First-principles data

HfZrO$_4$ in P2$_1$, Ge replacing Zr, alloy with an ordered atomic arrangement by G0W0 from r²SCAN + r²SCAN relaxation energies (remark: the host's gap may be too narrow; the carriers probably lie mostly on the host's atoms; not converged with the cell's size; not checked against measurements) => ε(0/2-) − E$_v$ 3.96 eV
vacancy-compensated Mn-doped ZrO$_2$ (monoclinic, P21/c) with 9.38% Mn on cation sites and 4.69% vacancies on O sites, zero external stress, random alloy modelled by one Zr$_{29}$Mn$_3$O$_{61}$ SQS by HSE06 => mean static dielectric constant at fixed strain 18.5, lowest eigenvalue of the clamped static dielectric tensor 16.3, intermediate principal static κ at fixed strain 19.1, highest principal static k value at fixed strain 20.2
gas-phase dissociative electron attachment e⁻ + Cu(OEt) → Cu + OEt⁻ by ωB97M-V//ωB97X-D3(BJ) (remark: not checked against measurements) => thermochemical reaction threshold ΔE(0 K) 0.94 eV
β-Si$_3$N$_4$(10$\bar{1}$0) with a mixed termination of 4.5 NH$_2$ nm⁻² and 4.5 NH nm⁻², etch step (*N)3Si(NH2) + HF(g) → (*N)3SiF + NH3(g) (HF replacing NH2, with a neighbouring group of the surface as the proton's relay), simulation box with 1.32 nm² in-plane area by rev-vdW-DF2//r²SCAN+rVV10 (remark: r2SCAN+rVV10 missed its lab check on barriers; a higher saddle may lie on the way; the saddle covers only part of the step) => energy barrier from the adsorbed reactants to the transition state 0.61 eV, barrier height relative to the separated reactants -0.26 eV, reverse barrier height measured from the adsorbed product state 1.14 eV